Calculations on ScBaSi(101) surface (#129) (8.0 Å slab) with TM yield an electronic density of states near the Fermi level (within about 0.2 eV) of 1.010 states/eV per atom.
Calculations on a neutral missing Pt atom (next to 6 Se) in Pt3Se4 (#166) (supercell of 28 atoms) with GFN1-xTB (tight binding) yield an electronic density of states near the Fermi level (within about 0.4 eV) of 0.476 states/eV per atom.
Calculations on Al2Rh6B(111) surface (#225) (18.0 Å slab) with optB88-vdW yield an E_vac − E_F of 5.23 eV.
With HSE06, we obtain for PtRh2(100) surface (#139) (8.1 Å slab) an electronic density of states near the Fermi level (within about 0.2 eV) of 1.078 states/eV per atom.
Calculations on trirutile WCr2O6(100) surface (9.1 Å slab) with BEEF-vdW (remark: not the ground state; doubtful: the gap is so narrow that the bands may be crossed or inverted) yield a computed band gap of 0.14 eV.
With r²SCAN, we obtain for Fe-site Al (site 2 of 4) in Fe8TiY3 (#8) (on 1 of 24 sublattice sites) (remark: doubtful) an electronic density of states near the Fermi level (within about 0.4 eV) of 0.673 states/eV per atom, a degree of spin polarisation around E_F of -49.12 %, a net μ_spin per cell of 39.87 μ_B and a maximum local spin moment of 2.600 μ_B.
Calculations on Mg2Sr3(101) surface (#123) (12.3 Å slab) with HSE06 (remark: doubtful) yield an electronic density of states near the Fermi level (within about 0.2 eV) of 0.771 states/eV per atom.
With r²SCAN, we obtain for Pt-site Cu (site 3 of 3) in Pt4TaY2Ge3 (#21) (on 1 of 12 sublattice sites) a substitutional energy of 1.80 eV.
Calculations on a two-dimensional (2D) nanosheet of AgBSe2 with PBEsol yield a computed width of the largest electronic gap close to E_F of 1.311 eV and a computed HOMO-LUMO gap of 1.311 eV.
Calculations on Pb2O3(001) surface (#62) (5.9 Å slab) with r²SCAN yield a computed min. direct gap of 1.710 eV.
With r²SCAN, we obtain for Ga2Fe6B (#189) an average volume per atom of 11.6 Å^3/atom.
With LDA, we obtain for Ba2SiTeS3 (#9) (remark: doubtful: it includes the strain energy of another functional's geometry) a mixing energy relative to Ba2SiS4 and Ba2SiTe4 in the Ama2 structure of -15.12 meV atom⁻¹.
Calculations on a two-dimensional (2D) nanosheet of TaZr3Se8 with LDA yield an electronic density of states near the Fermi level (within about 0.4 eV) of 0.335 states/eV per atom.
With r²SCAN, we obtain for Ba substituting for La (12-fold site) in La3PdCu3 (C2) (1 in 15) a lattice parameter a of 5.922 Å, a unit-cell parameter b of 19.32 Å, a cell parameter along the c axis of 3.981 Å, an average nearest-neighbor distance at the 12-coordinate dopant site of 3.343 Å and a relative change in mean atomic volume of 1.081 %.
With LDA, we obtain for O-site Se in anti-ThCr2Si2-type BiLa2O2 (on 1 of 10 sublattice sites) an electronic density of states near the Fermi level (within about 0.4 eV) of 0.204 states/eV per atom.
Calculations on CuPtSb (Cmce) with PBEsol yield a lowest ω_opt(Γ) (< 0 if imaginary) of 60.67 cm-1.